| compound | case | theory | remark | result |
|---|---|---|---|---|
| 2×1-reconstructed (100) face of silicon with one hydrogen atom chemisorbed on every dimer atom | band of the bend of CH bonded to two C and Ru (mixed with the C-C stretch of CH bonded to two C and Ru; the 3rd highest in wavenumber of 6 such; 2 modes per cell) at the reacting site after the step Si-H* + RuCp2 → Si-Ru(C5H5)* + CpH, cell area 1.2 nm² | GGA-PBEsol | not checked against measurements; the product may have lower forms | infrared band strength per cell for out-of-plane polarisation 0.0 km/mol |
| amorphous Si3N4 with 4.3×10¹⁴ cm⁻² NH2 and 4.3×10¹⁴ cm⁻² NH | reaction N-H* + Mo(NtBu)2(NMe2)2 → N-Mo(NtBu)(NHtBu)(NMe2)2* (Mo(NtBu)2(NMe2)2 = bis(tert-butylimido)bis(dimethylamido)molybdenum), cell footprint 2.33 nm², gas pressure set to 10 Pa | transition-state theory on HSE06-D3(BJ)//r²SCAN+rVV10 | r2SCAN+rVV10 missed its lab check on sticking probabilities; a lower path may exist; its edge-sharing tetrahedra may be unusually reactive; one patch of a glass that a learned potential made; the slab has a lower form; with estimated vibrations | log10 of the first-order rate constant for reaction of the adsorbed species, in s⁻¹, at 250 °C -4.6 |
| (101) surface of α-cristobalite SiO2 with a single-silanol density of 4.9 nm⁻² | N atom (in a molecule with no bond to the surface; bonded to 2 H and C; accepting an H bond from O, donating an H bond to O) of intact adsorbed (3-aminopropyl)triethoxysilane, θ = 0.61 nm⁻² | r²SCAN on r²SCAN+rVV10 geometries | - | Bader effective charge of nitrogen in the ground state -1.20 e; Bader atomic charge q(N) in the core-hole final state, hole charge counted -1.25 e; increase in the adsorbate's Bader electron population with the core hole (an overestimate of the charge transfer) 0.12 |
| conversion of adsorbed CH3C(CH)C(CH2)CH3 and adsorbed oxygen into adsorbed CH3C(CH)C(CH)CH3 and adsorbed OH on Ru(10-11) | - | harmonic transition-state theory on r²SCAN+rVV10//rev-vdW-DF2 | the same calculation in rev-vdW-DF2 missed its lab check on barriers | log10(kf/s⁻¹) at 200 °C, per site at unit coverages 0.3; log10(kf/s⁻¹) at 300 °C, per site at unit coverages 2.6; log10(kf/s⁻¹) at 400 °C, per site at unit coverages 4.2; log10(k_rev/s⁻¹) at 300 °C, per site at unit coverages 1.8 |